β-Si3N4 [P6_3/m], C_Si-O_N pair, charge -2, spin 1/2, on the N site with 3 Si at a mean 1.74 Å, about C1 symmetry, nucleus: Si with 4 N at 1.72 to 1.74 Å, 2.51 Å from the atom with the most spin by PBEsol on HSE06 geometries => atomic spin population (Voronoi partitioning) 0.010 electrons
C interstitial solute at the 22° (10 -9 -1 7)/(5 -11 6 7) asymmetric GB in hcp-Ru, ML-potential energy ranking 85 of 101 (1 = lowest energy), solute loading 0.84 atoms per nm² by PBEsol (remark: not checked against measurements) => solute energy relative to that at its most favourable site in bulk Ru (negative values indicate a segregation tendency) 0.07 eV
amorphous MoO3 with 4.1 × 10¹⁴ OH/cm² (model of Mo native oxide), reaction Ru(tmm)(CO)3 → Ru(tmm)(CO)2* + CO (Ru(tmm)(CO)3 = tricarbonyl(trimethylenemethane)ruthenium) at a full inhibitor layer of acetic acid (bound by AcOH + OH* → C2H3O2* + H2O; 4.1 per nm²), 1.46 nm² supercell by rev-vdW-DF2//r2SCAN+rVV10 (remark: not checked against measurements; a structure isn't fully relaxed; from a constrained structure, not a true saddle; one patch of a glass that a learned potential made; the reference layer relaxed to a lower form) => activation barrier from the adsorbed state 1.71 eV
hydrogen interstitial (H_i) in a-In-Ga-Zn-O with In:Ga:Zn = 1:2:1, N = 171 atoms, sample 2, E_F − E_CBM = 0, with respect to ½H2 by HSE06 (remark: a learned potential made the glass; the activation energy is too high, to judge by measurements) => E_f + E_m (lowest formation energy, long-range migration barrier), q = +1 0.27 eV
O vacancy in the interface region of SiO2 on Si(001), model 2, 1.4 Å into the Si from interface 1, total charge 0, reaction: Si-Si + H2 → Si-H + H-Si by HSE06 (remark: one path at one site in one model; may include a change elsewhere in the stack; the reactants have a lower arrangement; not checked against measurements) => energy of the reaction-path starting point relative to the neutral site and H2 at infinite separation 0.18 eV
reaction Mo(CH3C(CH2)(CH3)N)((CH3)3CN)(N(CH3)2)2* → Mo((CH3)3CN)(N(CH3)2)2* + CH3C(CH2)(CH3)N* on Si-terminated hexagonal MoSi2(10-11) by optB88-vdW//rev-vdW-DF2 (remark: this method puts whole depositions too far uphill) => ΔE_rxn (species adsorbed separately) -0.60 eV
dissociation of adsorbed 1,3-cyclohexadiene into adsorbed cyclo[CH2CHCHCHCHCH] and adsorbed H on Co(0001), chd: 1,3-cyclohexadiene by optB88-vdW//rev-vdW-DF2 (remark: the same calculation in rev-vdW-DF2 missed its lab check) => intrinsic activation energy of the surface step, from the adsorbed reactant 0.20 eV, apparent activation barrier, referenced to the gas-phase reactant -1.40 eV
Σ43 (335)[1-10] symmetric tilt grain boundary in bcc W by r2SCAN (remark: this method missed its lab check) => grain boundary energy (γ_gb) 2.137 J/m², ΔV/A 0.19 Å
fluorine-modified amorphous HfO2 in which 5.0 out of 6.7 OH per nm² have been substituted by F, removal of one surface atom as HfF4(g), 1.20 nm² surface cell by HSE06//r2SCAN+rVV10 (remark: not checked against measurements; a rebuilt layer, which a real surface needn't reach; an upper bound; one patch of a glass that a learned potential made) => ΔE_removal at the most favorable site found, with any ligands drawn from the surface 4.37 eV
unsupported 6-cation-layer slab model of the rutile (P42/mnm) TiO2 (110) surface, no adsorbates by r2SCAN+rVV10 (remark: not checked against measurements) => specific surface energy (mean of both faces) 0.87 J/m², magnitude of the vacuum potential step across the slab 0.00 eV
gas-phase ligand exchange Rh(C2H4)2Cp + AlH3 → RhH(C2H4)2 + AlH2Cp by ωB97X-D3(BJ) => r_Rh–H (new bond in product 1) 1.50 Å, Rh–H Mayer bond order in the first product (new bond) 0.97, charge on Rh in the first product from Hirshfeld population analysis 0.31 e, length of the newly formed Al–C bond in the second product 2.23 Å, Mayer bond order between the newly bonded Al and C atoms in the second product 1.88, Hirshfeld charge at the Al center of the second product 0.40 e
Si(100)-(2×1), with one OH and one H on each dimer, and every OH on the same side of the row, surface Si atom (bonded to H and 2 Si, and to C of the adsorbate; 1.4 Å below the adsorbate-free surface's top heavy atom) beside reacted hexafluoroacetylacetone (enol) (inserted into a surface Si-Si bond), coverage 0.85 per nm² by r2SCAN on r2SCAN+rVV10 geometries (remark: other products may be lower) => ground-state Bader charge of Si 1.17 e, q_Bader(Si) with the core hole (hole charge included) -0.04 e
Ni-site Rh in amorphous Ni55W45, arithmetic mean over sites by RPBE on r2SCAN geometries (remark: not checked against measurements; a learned potential made the glass) => E_f of the substitutional defect relative to bulk Rh and bulk Ni -0.05 eV
clean Cu(111), one impact of a neutral 25 eV Ar atom, incident at 90° to the surface plane, undeflected path 0.71 Å from one Cu and 1.90 Å from a second, both in the topmost layer, target temperature 0 K, depth increasing inward from the highest host atom by r2SCAN molecular dynamics (remark: one trajectory, not a mean) => instantaneous depth of the bombarding particle 38 fs into the trajectory -0.90 Å, instantaneous depth of the bombarding particle 52.6 fs into the trajectory -1.11 Å, instantaneous depth of the bombarding particle 67.2 fs into the trajectory -1.64 Å, instantaneous depth of the bombarding particle 80.5 fs into the trajectory -2.21 Å, instantaneous depth of the bombarding particle 106.3 fs into the trajectory -3.35 Å, instantaneous depth of the bombarding particle 119.2 fs into the trajectory -3.92 Å
amorphous In-Ga-Zn-O (In:Ga:Zn = 3:2:1), In atom (bonded to 6 O; 3.80 Å from the defect) at an O vacancy holding one H (charge -1; as H on metal; the missing O was bonded to 3 In and 1 Ga; nearest metals Ga at 1.6 Å, In at 1.7 Å, In at 2.3 Å, In at 2.5 Å and Ga at 3.7 Å) by LAK on r2SCAN geometries (remark: such values missed their lab check, which had only other elements; a learned potential made the glass; it may ionize in a larger cell; metals trap two of the electrons, and in HSE06 such forms are almost never as stable as charge +1) => C_Q(¹¹⁵In) 123 MHz
amorphous MoO3 with 4.1 OH per nm² (a model of molybdenum's native oxide) versus methylated amorphous SiO2 (a model of SiOCH), with 2.8 Si-CH3 and 1.4 OH per nm², initial uptake of tricarbonyl(2,3-dimethylbutadiene)ruthenium with no inhibitor, precursor at 10 Pa by transition-state theory on rev-vdW-DF2//r2SCAN+rVV10 (no better than guessing on published processes) (remark: this method missed its lab check on sticking probabilities; first steps on ideal surfaces, not a film's selectivity; one patch of a glass that a learned potential made; the limits are for a further step that takes 1 s or no time; the slab may have a lower form; this approach missed its lab check on selectivity; uptake on SiOCH may be too low; uptake on oxidised Mo is rough) => lower end of the estimated range of log10 of the oxidised Mo versus SiOCH uptake-rate ratio at 150 °C 5.2, lower end of the estimated range of log10 of the oxidised Mo versus SiOCH uptake-rate ratio at 250 °C 3.7, lower end of the estimated range of log10 of the oxidised Mo versus SiOCH uptake-rate ratio at 350 °C 3.3, upper limit of the base-10 logarithm of the uptake rate on oxidised molybdenum relative to SiOCH at 150 °C 9.7, upper limit of the base-10 logarithm of the uptake rate on oxidised molybdenum relative to SiOCH at 250 °C 10.3, upper limit of the base-10 logarithm of the uptake rate on oxidised molybdenum relative to SiOCH at 350 °C 9.3